Calculated properties

At the HSE06-D3(BJ)//r²SCAN+rVV10 level, the ligand transfer O* + COF2 → O-COF* + F*, which hands F to a top Y atom (originally bonded to 5 O) on bare bixbyite-type Y2O3(111) (cell area 1.94 nm²) (remark: not checked against measurements; a higher saddle may lie on the way; the saddle covers only a later part of the step) shows an activation barrier (from the adsorbed state) of 0.83 eV and a transition-state energy (relative to the separated reactants) of -1.41 eV. At the RPBE//r²SCAN+rVV10 level, the reaction N-H* + SiH3Cl → N-SiH3* + HCl (first ligand exchange) on β-Si3N4(0001) with 6.0 NH2 and 6.0 NH per nm² (1.50 nm² cell) (remark: r2SCAN+rVV10 missed its lab check on barriers) shows an activation barrier (largest rise from a minimum to a saddle) of 0.68 eV, a transition-state energy (relative to the separated reactants) of 1.03 eV, a reverse barrier (from an intermediate) of 0.24 eV and an overall barrier (largest rise from any state to a later one, desorption included) of 1.03 eV.